DFT results

* gaseous Te(CF3), name: (trifluoromethyl)tellurium: binary-encounter-Bethe (BEB) theory on Hartree-Fock orbitals with an ωB97M-V threshold (remark: not checked against measurements) 10 eV total electron ionisation (EI) cross-section 0.123 Å², 12 eV total electron ionisation (EI) cross-section 0.670 Å², 15 eV total electron ionisation (EI) cross-section 1.63 Å², 20 eV total electron ionisation (EI) cross-section 2.96 Å², 30 eV total electron ionisation (EI) cross-section 5.38 Å², 50 eV total electron ionisation (EI) cross-section 7.62 Å²
* hydroxylated anatase TiO2(001), with 4.7 terminal OH per nm², reaction O-H* + AlMe3 → O-AlMe2* + CH4 (first ligand exchange), 1.28 nm² cell: HSE06-D3(BJ)//r2SCAN+rVV10 (remark: r2SCAN+rVV10 missed its lab check on barriers) E$_{a}$ (relative to the adsorbed state) 0.42 eV, TS energy vs. separated reactants -1.06 eV